Relaxed structures from a DFT study of the etch step (*Si)2SnF2 → the surface without it + SnF2(g) (SnF2 leaving; once the site has reacted with 1 F2; Sn in place of the reacting Si atom) on Si(100)-(2×1), with one F on each dimer atom

They can include metastable forms, forms that only their symmetry keeps from distorting, and reference structures, such as a clean host or a free molecule. Many lattices were held, and may come from another functional. Learned potentials proposed many of the starting structures, and made any amorphous part.

A slab (10 F, 16 H, 55 Si and 1 Sn atoms), relaxed in r2SCAN+rVV10 with the first 32 atoms held:
82
Lattice="10.8715 0 0 0 10.8715 0 0 0 25" pbc="T T F"
H 0.806 0.806 6.004
H 6.24 0.804 6
H 1.912 1.912 6.004
H 7.35 1.914 6
H 3.523 3.523 6.004
H 8.957 3.522 6
H 4.63 4.63 6.004
H 10.068 4.632 6
H 0.804 6.24 6
H 6.241 6.241 6.004
H 1.914 7.35 6
H 7.348 7.348 6.004
H 3.522 8.957 6
H 8.959 8.959 6.004
H 4.632 10.068 6
H 10.066 10.066 6.004
Si 0 0 6.927
Si 5.436 0 6.927
Si 2.718 2.718 6.927
Si 8.154 2.718 6.927
Si 0 5.436 6.927
Si 5.436 5.436 6.927
Si 2.718 8.154 6.927
Si 8.154 8.154 6.927
Si 4.077 1.359 8.286
Si 9.513 1.359 8.286
Si 1.359 4.077 8.286
Si 6.795 4.077 8.286
Si 4.077 6.795 8.286
Si 9.513 6.795 8.286
Si 1.359 9.513 8.286
Si 6.795 9.513 8.286
Si 8.134 0.019 9.642
Si 5.454 2.692 9.634
Si 10.865 2.73 9.643
Si 8.17 5.416 9.639
Si 2.699 5.46 9.64
Si 0.016 8.135 9.645
Si 5.419 8.166 9.639
Si 2.729 10.867 9.649
Si 4.042 4.033 10.912
Si 6.785 6.787 10.942
Si 9.512 9.521 10.938
Si 1.385 1.389 10.967
Si 9.526 4.085 11.04
Si 4.082 9.51 11.049
Si 6.798 1.365 11.063
Si 1.342 6.782 11.066
Si 5.422 5.356 12.222
Si 0.005 0.015 12.263
Si 2.669 2.805 12.341
Si 8.145 8.157 12.272
Si 5.423 0.014 12.444
Si 8.191 2.717 12.431
Si 2.69 8.178 12.439
Si 0.037 5.371 12.455
Si 4.275 6.856 13.563
Si 4.008 1.427 13.705
Si 9.619 1.354 13.744
Si 6.795 4.146 13.699
Si 9.524 6.855 13.675
Si 1.331 9.614 13.746
Si 6.916 9.573 13.741
Si 1.525 4.195 13.847
Si 6.073 7.695 14.789
Si 2.198 0.581 14.939
Si 0.55 2.347 14.876
Si 7.732 5.961 14.878
Si 10.406 8.659 14.901
Si 8.744 10.415 14.946
Si 5.422 2.764 14.999
F 3.677 6.012 14.954
F 6.376 1.783 15.835
F 2.745 8.368 15.922
F 4.638 3.62 16.112
F 0.125 2.647 16.41
F 8.008 5.609 16.427
F 5.417 7.749 16.368
F 10.76 8.202 16.414
F 2.57 0.258 16.474
F 8.377 10.691 16.487
Sn 3.331 6.831 16.96

A slab (10 F, 16 H, 55 Si and 1 Sn atoms), relaxed in r2SCAN+rVV10 with the first 32 atoms held:
82
Lattice="10.8715 0 0 0 10.8715 0 0 0 25" pbc="T T F"
H 0.806 0.806 6.004
H 6.24 0.804 6
H 1.912 1.912 6.004
H 7.35 1.914 6
H 3.523 3.523 6.004
H 8.957 3.522 6
H 4.63 4.63 6.004
H 10.068 4.632 6
H 0.804 6.24 6
H 6.241 6.241 6.004
H 1.914 7.35 6
H 7.348 7.348 6.004
H 3.522 8.957 6
H 8.959 8.959 6.004
H 4.632 10.068 6
H 10.066 10.066 6.004
Si 0 0 6.927
Si 5.436 0 6.927
Si 2.718 2.718 6.927
Si 8.154 2.718 6.927
Si 0 5.436 6.927
Si 5.436 5.436 6.927
Si 2.718 8.154 6.927
Si 8.154 8.154 6.927
Si 4.077 1.359 8.286
Si 9.513 1.359 8.286
Si 1.359 4.077 8.286
Si 6.795 4.077 8.286
Si 4.077 6.795 8.286
Si 9.513 6.795 8.286
Si 1.359 9.513 8.286
Si 6.795 9.513 8.286
Si 8.141 0.013 9.642
Si 5.48 2.67 9.618
Si 10.866 2.734 9.643
Si 2.687 5.468 9.636
Si 5.418 8.161 9.644
Si 10.862 8.162 9.633
Si 8.168 5.42 9.66
Si 2.734 10.859 9.659
Si 4.096 4.052 10.848
Si 1.37 1.384 10.967
Si 1.324 6.835 11.033
Si 6.765 6.782 10.967
Si 9.5 9.528 10.967
Si 6.812 1.342 11.067
Si 9.548 4.085 11.064
Si 4.069 9.48 11.063
Si 0.01 0.021 12.294
Si 2.762 2.791 12.258
Si 5.363 5.376 12.254
Si 8.122 8.155 12.288
Si 8.2 2.709 12.429
Si 5.439 10.832 12.435
Si 0.033 5.468 12.462
Si 2.679 8.139 12.464
Si 4.034 1.393 13.664
Si 6.773 4.114 13.661
Si 1.717 4.333 13.7
Si 3.828 6.463 13.683
Si 9.449 6.86 13.745
Si 9.638 1.386 13.766
Si 6.772 9.402 13.78
Si 1.309 9.586 13.774
Si 2.234 0.574 14.919
Si 0.675 2.443 14.892
Si 7.606 5.923 14.897
Si 5.723 7.465 14.85
Si 5.394 2.767 14.977
Si 10.364 8.669 14.95
Si 8.653 10.387 14.959
F 2.507 7.535 15.658
F 6.299 1.849 15.92
F 4.514 3.681 15.957
F 2.636 0.288 16.441
F 0.264 2.789 16.406
F 7.93 5.549 16.428
F 5.321 7.778 16.425
F 10.687 8.275 16.477
F 8.312 10.719 16.489
Sn 3.136 7.076 17.521
F 3.038 8.913 18.113
